aqueous-phase scission of the silicon–oxygen bond in Si(OH)$_2$F-OSiH$_3$ (a molecular model for SiO$_2$) by H$_3$PO$_4$, 2 extra explicit H2O, [etchant] = 1 M, associative pathway; LC-ωPBE-D3(BJ)/SMD//B3LYP-D4 (remark: this method missed its lab check); free energy of activation ΔG$_{act}$ (25 °C, max. rise from reactants or any prior minimum) 50.8 kJ/mol; base-10 logarithm of the per-bond Eyring rate in s⁻¹ at 25 °C and an etchant concentration of 1 mol L⁻¹ 3.9
adsorbed CuCl splitting into Cu* and Cl* on the Al-terminated θ-CuAl$_2$ (001) facet precovered with 5.5 Cu per nm², supercell area of 1.46 nm²; r2SCAN+rVV10//rev-vdW-DF2 (remark: the same calculation in rev-vdW-DF2 missed its lab check on clean surfaces' barriers; the surface itself rearranges; an adsorbed state may be short-lived; the layer has a lower arrangement that the search missed; the layer rearranges into a lower form than its reference; a lower path, on which other bonds change too, may exist); reverse barrier height, E$_b$,rev, from products at infinite separation on the surface 0.52 eV
(0001)-oriented α-phase Al$_2$O$_3$ (initially adsorbate-free) with 2 Br substituted per O removed, at 2.9 O removed per nm², reaction O(surface) + Br2(g) → 2 Br(surface) + 1/2 O2(g), 1.37 nm² supercell; rev-vdW-DF2//r2SCAN+rVV10 (remark: not checked against measurements; a rebuilt layer, which a real surface needn't reach); mean energy of reaction for building up this coverage from zero -0.04 eV
amorphous Ga-Zn oxide (Ga:Zn = 2:1), Zn atom (bonded to 4 O at 1.88 to 2.14 Å), defect-free, quenched sample 6; LAK on r2SCAN geometries (remark: such values missed their lab check; a learned potential made the glass; the sign means little, as η is near 1); zinc-67 quadrupolar coupling C_Q 27.2 MHz
Zn$_2$SnO$_4$ (P$_{4122}$) containing 7.7×10²⁰ cm⁻³ substitutional Zr on Zn sites (3.12% site fraction), periodic neutral impurity centers of point group 2, first coordination shell of 6 O, pristine r2SCAN lattice vectors, non-SOC calculation; LAK on r2SCAN geometries (remark: not checked against measurements; another form is close in energy, and other methods may prefer it); Fermi level relative to the conduction band minimum of the undoped host at the same electron concentration with a jellium background 1.366 eV
a-GaZnO (Ga:Zn = 1:1), Ga atom (bonded to 4 O; 3.38 Å from the defect) at an O vacancy (charge +2; the missing O was bonded to 1 Ga and 2 Zn; nearest metals Zn at 2.5 Å, Zn at 2.5 Å, Ga at 2.8 Å, Ga at 3.1 Å and Ga at 3.4 Å); r2SCAN (remark: such values missed their lab check; a learned potential made the glass; includes a lasting rearrangement of the glass); ⁷¹Ga quadrupole coupling constant (C_Q) 12.7 MHz; EFG asymmetry parameter η 0.56
zinc-blende AlSb, Mg in an interstitial position, q = +2, without phonon-carrier scattering; PBEsol (partly with r2SCAN force constants) + T-matrix and Boltzmann transport (remark: the same calculation in r2SCAN missed its lab check on dopants that give free carriers; the defect's scattering is probably a little low); phonon thermal conductivity at 300 K and a defect density of 1 × 10¹⁷ cm⁻³ 40.7 W m-1 K-1; lattice component of the thermal conductivity at 300 K with 1 × 10¹⁸ defects per cm³ 40.5 W m-1 K-1; lattice thermal conductivity (LTC) with 1 × 10^19 defects/cm^3 at T = 300 K 38.6 W m-1 K-1; lattice thermal conductivity κ$_L$ (300 K, 1e20 defects/cm³) 28.8 W m-1 K-1; lattice thermal conductivity κ$_L$ (300 K, 1e21 defects/cm³) 14.0 W m-1 K-1
the reactant complex of the gas-phase reaction MoH2Cp2 + Si(CH3)(OSiH3)3 → MoH2(CH3)Cp + Si(OSiH3)3(cyclo[CHCHCHCHCH]), singlet; second reactant: a molecular model of a methyl; surface modeled: a low-k organosilicate; ωB97X-D3(BJ); entropy with respect to the infinitely separated reactants (298 K, 1 bar) -178.1 J/(mol K); overall charge on the first reactant's atoms by Hirshfeld (stockholder) partitioning 0.07 e
wurtzite GaN [P6$_3$mc], Mo in an interstitial position, charge +1, spin 1/2, about C3v symmetry, nucleus: N with 4 Ga at 1.92 to 2.20 Å and 1 Mo at 2.25 Å, 2.25 Å from the atom with the most spin, mean of 3 alike; PBEsol on HSE06 geometries; a$_{iso}$(¹⁴N) 0.65 MHz; ¹⁴N anisotropic hyperfine constant b (A∥ = a + 2b) 2.25 MHz; ¹⁴N nuclear quadrupole coupling constant 0.72 MHz; Voronoi spin population of the atom 0.051 electrons
a 4-atom Re cluster on a free monolayer of MoS2, with one top S in 16 missing, lowest flat-lying form; r2SCAN+rVV10 (remark: the flat form isn't level); minimum Re-Re interatomic distance in the cluster 2.27 angstrom; shortest adsorbate–S(surface) distance 2.28 angstrom; Q$_{Bader}$ of the cluster 1.09 e; cluster-projected net spin moment, Hirshfeld scheme 0.2 Bohr magnetons; cluster–substrate binding energy excluding the relaxation of the detached cluster (positive = bound) 7.69 eV
hydroxylated anatase TiO2(001), with 4.7 terminal OH per nm², Al atom (in C2H6Al; bonded to 2 C, and to 2 O of the surface) of the adsorbed product of the step O-H* + AlMe3 → O-AlMe2* + CH4, coverage 0.78 per nm²; HSE06 ΔSCF on r2SCAN+rVV10 geometries (remark: its lab check passed, but had no case like this; the real surface's full reconstruction is left out; its calibration, in a metal, may not carry over; the product may have lower forms); Al 2p3/2 binding energy (referenced to the vacuum level of the adsorbate-free surface, calibrated to one measured line) 78.10 eV
clean Al(111), band of the Al-Mo stretch of Mo bonded to four Al and four Cl (mixed with the motion of the slab's own bonds; Al-Cl stretch of Cl bonded to Al and Mo; one mode per cell) at the reacting site after the step MoCl5 → MoCl4* + Cl*, 1.1 nm² surface cell; rev-vdW-DF2 (remark: the product may have lower forms); mean length of the bonds involved in the stretch 2.587 angstrom
amorphous In-Zn oxide (In:Zn = 1:5), O atom (bonded to 4 Zn; 2.91 Å from the defect) at interstitial H (charge +1; as a hydroxyl; nearest metals Zn at 2.3 Å, Zn at 2.3 Å, Zn at 2.6 Å, Zn at 2.6 Å and Zn at 2.7 Å); r2SCAN (remark: such values missed their lab check; a learned potential made the glass); ¹⁷O quadrupolar coupling constant C_Q -2.75 MHz; EFG asymmetry parameter η 0.42
monoclinic HfO2(010) between Pt(111) electrodes, Hf atom (bonded to 6 O at 1.98 to 2.69 Å and 1 F at 2.13 Å; bonded to the added F; 3.0 Å into the monoclinic HfO2(010) from the electrode's outer plane) at interstitial F (1.9 Å into the monoclinic HfO2(010) from the electrode's outer plane) in a stack; PBEsol ΔSCF on r2SCAN geometries (remark: atoms' shifts narrowly missed their lab check; one small model of the interface; the frozen core made Hf's shifts 21% too large in test molecules); Hf 4f BE shift vs. the same atom without the defect 0.10 eV; Hf 4f core-level shift in the initial-state approximation, with respect to the same atom in the absence of the defect -0.08 eV; final-state component of the Hf 4f CLS vs. the same atom in the defect-free cell 0.18 eV
a free-standing (111) film of 6 cation layers cut from polar orthorhombic (Pca21) HfO2, polar axis c, with 1 × (OH⁻ added on the positive face and H⁺ added on the negative face), doped with 1 Al for Hf and 1 interstitial H per 45 Å² cell, dopants in the middle layers; PBEsol on r2SCAN+rVV10 geometries (remark: not checked against measurements; sensitive to the arrangement of H; its sign can depend on which middle layer the dopants took); Δ[E$_{vac}$(+P face) − E$_{vac}$(−P face)] on doping -0.21 eV
amorphous In-Zn oxide (In:Zn = 1:1), In atom (bonded to 4 O at 2.06 to 2.11 Å), defect-free, quenched sample 6; r2SCAN with semicore states (remark: such values missed their lab check, which had only other elements; a learned potential made the glass); quadrupole coupling constant C_Q of ¹¹⁵In 393 MHz
β-Si$_3$N$_4$(0001) with surface group densities of 6.0 nm⁻² for NH$_2$ and 6.0 nm⁻² for NH, etch step (*N)2(*NH)Si(CF3) + HF(g) → (*N)2(*NH)SiF + CHF3(g) (HF replacing CF3), cell area 1.50 nm²; rev-vdW-DF2//r2SCAN+rVV10 (remark: not checked against measurements); adsorption energy E$_{ads}$ before reaction (negative = exothermic) -0.68 eV; reaction energy from separated reactants to separated products -1.65 eV; relative energy of the adsorbed product state (separated reactants = 0) -1.93 eV; E$_{des}$ of the gaseous product 0.28 eV
Ta$_2$AlC [P6$_3$/mmc], vanadium on the Al site; RPBE on r2SCAN geometries; atomic magnetic moment of vanadium 0 Bohr magnetons
C on O's site with added H near the interface of amorphous SiO2 on amorphous InGaZnO4, 1.2 Å into the amorphous SiO2 from interface 1; TASK (remark: one site in one model; a metastable level in HSE06; includes a wider rearrangement of the stack; an unsure charge correction; its depth differs with its charge; the same calculation in HSE06 missed its lab check); trap energy E$_T$ − E$_V$ for the +2/+1 transition, with respect to the a-InGaZnO$_4$ valence band 0.56 eV
amorphous InGaZnO4 (cooled at 3 K/ps), In atom (neighbours O at 2.09, 2.10, 2.11 and 2.18 Å; nearest metal In at 3.24 Å; 2.22 Å from the defect) with the most spin in its sphere at an O vacancy with one H 2.8 Å away (charge 0; as H on metal; the missing O was bonded to 1 Ga and 3 Zn; the metals nearest to the vacant site are Zn at 1.9 Å, In at 2.2 Å, Zn at 2.6 Å, Zn at 2.7 Å and Zn at 3.1 Å); LAK on r2SCAN geometries (remark: a learned potential made the glass; it may ionize in a larger cell; this form is never the stable one in HSE06); s-projected atomic spin population (PAW sphere) 0.056 electrons; p-electron spin moment of the atom within its PAW sphere 0.040 electrons; n$_d$↑ − n$_d$↓ in the atom's PAW sphere 0.009 electrons
H-terminated Si(110) (one H per surface Si atom), etch step (*Si)(*SiH)2Si• + NF3(g) → (*Si)(*SiH)2SiF + NF2(g) (the dangling bond taking F from NF3), cell area 1.25 nm²; HSE06-D3(BJ)//r2SCAN+rVV10 with a CCSD(T) cluster correction (remark: this method missed its lab check on barriers; semilocal DFT tends to lower or remove radicals' barriers); ΔE‡ relative to the adsorbed reactants 0.31 eV; transition-state energy relative to the separated reactants 0.22 eV; activation energy of the reverse reaction starting from the adsorbed products 3.64 eV; effective activation energy E$_a$,eff (largest rise from any state to any subsequent state, desorption included) 0.31 eV
Ta$_4$N$_3$ [I4/mmm], Re$_{i}$ migration, vacancy-ordered B1 superstructure; r2SCAN; Q$_{Bader}$(Re), lowest-energy state -0.67 e; magnetic moment of Re in the lowest-energy state 0 Bohr magnetons; relaxation volume in the lowest-energy state 19.0 Å³; minimum Re-N distance in the ground state 2.33 angstrom; minimum Re-Ta distance in the ground state 2.38 angstrom
a-InGaO (In:Ga = 1:1), O atom (neighbours Ga at 1.85 Å (which has 4 O), Ga at 1.88 Å (5 O), In at 2.00 Å (5 O); 2.44 Å from the defect) at interstitial H (charge -1; as H on metal; nearest metals Ga at 1.8 Å, In at 2.1 Å, In at 2.3 Å, In at 3.0 Å and Ga at 3.3 Å); r2SCAN (remark: such values missed their lab check; a learned potential made the glass; usually not the lowest form at this charge); ¹⁷O quadrupolar coupling constant C_Q 4.86 MHz; EFG asymmetry parameter η 0.25
interstitial Mg in amorphous Nb$_2$O$_5$, q = +2 e, Fermi level in mid-gap, arithmetic mean over the global-minimum sites of the cells; r2SCAN+rVV10 on r2SCAN geometries (remark: not checked against measurements; a learned potential made the glass; the glass settled further in some cells); solution energy relative to bulk Mg -5.66 eV; insertion energy relative to an isolated Mg atom -7.47 eV
VN [P-6m2], Cl$_{i}$ migration, parallel to [001], the direction of highest diffusivity, at equilibrium Cl replaces one N and pushes it off its site; r2SCAN + harmonic transition-state theory (remark: not checked against measurements; the lowest interstitial has a host atom off its site, which may take a high barrier to reach; in the undisturbed crystal it would dissolve less, bind to vacancies much more strongly and perhaps move faster; the small cell strains the interstitial, raising its energy; the small cell strains the saddle, raising its energy; one saddle of the network is mostly a move of host atoms, with an assumed prefactor; a lower path may have been missed; most of the impurity would be trapped at vacancies, so a measured diffusivity would be lower); log10 of the diffusion coefficient in m²/s at 100 °C -76.2; log10 of the diffusion coefficient in m²/s at 400 °C -45.4; log10 of the diffusion coefficient in m²/s at 800 °C -31.0; activation energy for diffusion from the Arrhenius slope at 400 °C 5.15 eV; log10 of the diffusion pre-exponential factor D$_0$ (m²/s) at 400 °C -6.8
amorphous SiO$_2$ bearing 4.1 fluorine atoms per square nanometer, N atom (bonded to 2 C and Hf; N-C 1.45 to 1.46 Å, N-Hf 2.09 Å) of intact adsorbed HfCp(NMe2)3, adsorbed at a surface density of 0.69 × 10¹⁴ per cm²; r2SCAN ΔSCF on r2SCAN+rVV10 geometries (remark: not checked against measurements; one small patch, and a learned potential made the glass; the surface is metastable, as it has a lower form); N 1s CLS referenced to N bonded to 2 C and Hf in free CpHf(NMe2)3, average of 3 like atoms 0.43 eV; initial-state contribution to the N 1s core-level binding-energy shift relative to N bonded to 2 C and Hf in gaseous HfCp(NMe2)3, averaged over 3 such atoms 0.97 eV; core-hole screening contribution to the nitrogen 1s shift relative to N bonded to 2 C and Hf in gaseous HfCp(NMe2)3, mean of 3 such atoms -0.54 eV
zinc-blende InP, P antisite on the In site neighboring Si on the In site, charge +2, spin 1/2, about Cs symmetry, nucleus: P with 1 P at 2.25 Å and 3 In at 2.63 to 2.66 Å, 4.29 Å from the atom with the most spin; PBEsol on HSE06 geometries (remark: the isotropic part lacks core polarization; in a test radical the isotropic part was over 25% off the all-electron value); ³¹P isotropic hyperfine interaction a$_{iso}$ 88.9 MHz; dipolar ³¹P hyperfine coupling T (A∥ = A$_{iso}$ + 2T) 23.1 MHz
reaction Rh(hfac)(CO)2* → Rh(hfac)(CO)* + CO* on Rh(211) precovered with 1.1 hfac per nm², 1.78 nm² cell, hfac: hexafluoroacetylacetonate; r2SCAN+rVV10//rev-vdW-DF2 (remark: the same calculation in rev-vdW-DF2 missed its lab check on clean surfaces' barriers; the slab's lower magnetic state isn't used; it binds differently on the clean surface); change in apparent activation energy relative to the clean surface, both measured from the gas phase 0.42 eV
B1 MgO, Ti on the Mg site neighboring a missing O atom, charge -1, spin 3/2, about C4v symmetry, nucleus: O with 6 Mg at 2.06 to 2.15 Å, 3.57 Å from the atom with the most spin, mean of 4 alike; PBEsol on HSE06 geometries (remark: not a gapped ground state in this method); isotropic hyperfine parameter a for ¹⁷O -8.26 MHz; ¹⁷O anisotropic HFCC A$_{aniso}$ (A∥ = A$_{iso}$ + 2A_aniso) -1.03 MHz; ¹⁷O quadrupole coupling constant 0.20 MHz; Voronoi spin population of the atom 0.022 electrons
gas-phase dissociation MnCp(CO)2(CNMe) → MnCp(CO)2 + CNMe, CNMe: methyl isocyanide; ωB97M-V//ωB97X-D3(BJ) (remark: not checked against measurements; the double hybrid and the other functionals disagree; a ground state's spin is unsure); BDE(0 K) 1.80 eV
bare TiN(100), surface N atom (bonded to 5 Ti, and to Hf of the adsorbate; 0.1 Å above the adsorbate-free surface's top heavy atom) beside the adsorbed product of the step Hf(NMe2)3* → Hf(NMe2)2* + NMe2* (earlier: Hf(NMe2)4 dissociates at its bond to NMe2), coverage 0.86 per nm²; r2SCAN ΔSCF on r2SCAN+rVV10 geometries (remark: its lab check passed, but had no case like this; the program warned about the relaxation's electronic state; the product may have lower forms); N 1s core-level binding energy relative to E$_F$ (calibrated against one experimental peak) 397.18 eV; N 1s relative binding energy (substrate line set to zero) -0.04 eV; N 1s CLS in the initial-state approximation, relative to the substrate peak -0.13 eV; final-state relaxation term in BE(N 1s) − BE(substrate N 1s) 0.09 eV
amorphous In-Ga oxide (In:Ga = 1:5), Ga atom (bonded to 4 O; 2.88 Å from the defect) at an O vacancy holding two H (charge +2; as one H on metal and a hydroxyl; the missing O was bonded to 3 Ga; nearest metals Ga at 1.9 Å, Ga at 2.2 Å, Ga at 2.3 Å, In at 3.5 Å and Ga at 3.7 Å); r2SCAN (remark: such values missed their lab check; a learned potential made the glass); ⁷¹Ga quadrupole coupling constant (C_Q) -15.2 MHz; EFG asymmetry parameter η 0.18